amorphous Al2O3 with 7.2 F per nm², N atom (bonded to N) of intact adsorbed N2O, coverage 0.90 per nm² | r²SCAN on r²SCAN+rVV10 geometries (remark: one small patch, and a learned potential made the glass; the surface is metastable, as it has a lower form) | ground-state Bader charge of N: 0.60 e
bare, unpassivated (110) NiAl, N atom (bonded to H and 2 C, and to Al of the surface) of intact adsorbed HNEt2, coverage 1.08 per nm² | r²SCAN on r²SCAN+rVV10 geometries | ground-state Bader charge of N: -1.31 e | Bader charge on core-ionised N, counting the hole's positive charge: -1.29 e | Bader electrons gained by the adsorbate upon core-hole creation (overestimates the charge transfer): 0.34
clean Mo(110), N atom (in C2H6N; bonded to 2 C, and to 2 Mo of the surface) of reacted Mo(NtBu)2(NMe2)2 (split into C10H24MoN3 (on Mo) and C2H6N (on Mo)), coverage 0.65 per nm² | r²SCAN on r²SCAN+rVV10 geometries (remark: other products may be lower) | ground-state Bader charge of N: -1.21 e | Bader charge on core-ionised N, counting the hole's positive charge: -1.20 e | Bader electrons gained by the adsorbate upon core-hole creation (overestimates the charge transfer): 0.59
wurtzite GaN, Mg–vacancy complex (Mg_Ga–V_N), charge +2 | r²SCAN | mean Bader charge on 3 N atoms at 2.4 Å from the defect centre: -1.74 e | mean Bader charge on 2 Ga atoms at 2.9 Å from the defect centre: 1.47 e | net Bader charge of one gallium atom located 3.0 Å from the centre of the defect: 1.50 e | mean Bader charge on 2 Ga atoms at 3.3 Å from the defect centre: 1.63 e | mean Bader charge on 3 N atoms at 3.4 Å from the defect centre: -1.59 e | mean Bader charge on 2 Ga atoms at 3.7 Å from the defect centre: 1.62 e
beta-Si3N4 (P63/m), P on Si's site next to P on Si's site, charge 0 | r²SCAN | net Bader charge of one nitrogen atom located 1.5 Å from the centre of the defect: -2.13 e | mean Bader charge on 2 N atoms at 1.8 Å from the defect centre: -2.19 e | net Bader charge of one nitrogen atom located 2.3 Å from the centre of the defect: -2.23 e | net Bader charge of one nitrogen atom located 2.6 Å from the centre of the defect: -2.24 e | mean Bader charge on 3 Si atoms at 2.9 Å from the defect centre: 3.08 e | mean Bader charge on 2 Si atoms at 3.1 Å from the defect centre: 3.08 e
surface-hydroxylated m-HfO2(001) (7.6 OH_br/nm²), N atom (in C6H18N3Sn; bonded to 2 C and Sn; one of 2 alike) of the adsorbed product of the step O-H* + Sn(NMe2)4 → O-Sn(NMe2)3* + HNMe2, coverage 0.95 per nm² | r²SCAN on r²SCAN+rVV10 geometries (remark: the product may have lower forms) | ground-state Bader charge of N: -1.30 e | Bader charge on core-ionised N, counting the hole's positive charge: -1.19 e | Bader electrons gained by the adsorbate upon core-hole creation (overestimates the charge transfer): 0.16 | spread of initial-state N 1s binding-energy shifts over like sites (maximum minus minimum): 0.29 eV
clean Ir(111), N atom (in C6H18N3Sn; bonded to 2 C and Sn, and to Ir of the surface; one of 2 alike) of reacted Sn(NMe2)4 (split into C6H18N3Sn (on Ir) and C2H6N (on Ir)), coverage 0.98 per nm² | r²SCAN on r²SCAN+rVV10 geometries (remark: other products may be lower) | ground-state Bader charge of N: -1.16 e | Bader charge on core-ionised N, counting the hole's positive charge: -1.16 e | Bader electrons gained by the adsorbate upon core-hole creation (overestimates the charge transfer): 0.72 | spread of initial-state N 1s binding-energy shifts over like sites (maximum minus minimum): 0.11 eV
wurtzite AlN, H–N complex (H_i–N_i), charge 0 | r²SCAN | net Bader charge of one nitrogen atom located 0.5 Å from the centre of the defect: -1.27 e | net Bader charge of one nitrogen atom located 1.7 Å from the centre of the defect: -1.58 e | net Bader charge of one aluminum atom located 1.9 Å from the centre of the defect: 2.40 e | net Bader charge of one aluminum atom located 2.0 Å from the centre of the defect: 2.42 e | net Bader charge of one aluminum atom located 2.4 Å from the centre of the defect: 2.39 e | net Bader charge of one nitrogen atom located 2.4 Å from the centre of the defect: -2.38 e
InGaZnO4 (amorphous, bare surface), N atom (bonded to 2 C and Si, and to Zn of the surface; one of 2 alike) of intact adsorbed SiMe2(NMe2)2, coverage 0.86 per nm² | r²SCAN on r²SCAN+rVV10 geometries (remark: one small patch, and a learned potential made the glass) | ground-state Bader charge of N: -1.49 e | Bader charge on core-ionised N, counting the hole's positive charge: -1.31 e | Bader electrons gained by the adsorbate upon core-hole creation (overestimates the charge transfer): 0.17 | spread of initial-state N 1s binding-energy shifts over like sites (maximum minus minimum): 0.10 eV
bare, unpassivated (100) TiN, surface N atom (bonded to 5 Ti, and to Ga of the adsorbate; 0.1 Å above the adsorbate-free surface's top heavy atom) beside intact adsorbed GaEt3, coverage 0.86 per nm² | r²SCAN on r²SCAN+rVV10 geometries | ground-state Bader charge of N: -1.80 e | Bader charge on core-ionised N, counting the hole's positive charge: -1.50 e
bare, unpassivated (110) GaAs, N atom (bonded to 2 C, and to Ga of the surface) of intact adsorbed pyridine, coverage 0.74 per nm² | r²SCAN on r²SCAN+rVV10 geometries | ground-state Bader charge of N: -1.38 e
cubic BN (F-43m), N antisite on the B site (N_B), charge 0 | r²SCAN | net Bader charge of one nitrogen atom located 0.0 Å from the centre of the defect: -0.13 e | mean Bader charge on 3 N atoms at 1.4 Å from the defect centre: -1.44 e | net Bader charge of one nitrogen atom located 2.3 Å from the centre of the defect: -2.19 e | mean Bader charge on 3 B atoms at 2.3 Å from the defect centre: 2.20 e | mean Bader charge on 6 B atoms at 2.6 Å from the defect centre: 2.19 e | mean Bader charge on 2 N atoms at 2.6 Å from the defect centre: -2.19 e
amorphous Si2N2O with 1.7 NH2, 3.4 OH and 3.4 NH per nm², surface N atom (bonded to 2 H and Si; level with the surface's top heavy atom; one of 2 alike) | r²SCAN on r²SCAN+rVV10 geometries (remark: one small patch, and a learned potential made the glass; the surface is metastable, as it has a lower form) | ground-state Bader charge of N: -1.65 e | Bader charge on core-ionised N, counting the hole's positive charge: -1.43 e | spread of initial-state N 1s binding-energy shifts over like sites (maximum minus minimum): 0.15 eV
clean Si(100)-p(2×2) surface with asymmetric dimers, N atom (bonded to 2 C and Zr, and to Si of the surface; one of 2 alike) of intact adsorbed Zr(NMe2)4, coverage 0.85 per nm² | r²SCAN on r²SCAN+rVV10 geometries | ground-state Bader charge of N: -1.53 e | Bader charge on core-ionised N, counting the hole's positive charge: -1.35 e | Bader electrons gained by the adsorbate upon core-hole creation (overestimates the charge transfer): 0.23
bare C54-TiSi2(001), N atom (bonded to C and N, and to Ti of the surface) of intact adsorbed benzotriazole, coverage 0.64 per nm² | r²SCAN on r²SCAN+rVV10 geometries (remark: the thin slab distorts; the surface is metastable, as it has a lower form) | ground-state Bader charge of N: -0.90 e | Bader charge on core-ionised N, counting the hole's positive charge: -0.92 e | Bader electrons gained by the adsorbate upon core-hole creation (overestimates the charge transfer): 0.66
additional N atom in a-Ti37Al27C36, in one cell, at the most stable site, with nearby atoms Al 1.95, Ti 2.04, Ti 2.07, Ti 2.16, Ti 2.23, Ti 2.50 Å away | r²SCAN (remark: a learned potential made the glass) | q_Bader(N): -1.96 e | approximate partial volume of N: 2.8 Å^3 | largest shift in a host atom's position (one carbon atom): 1.19 Å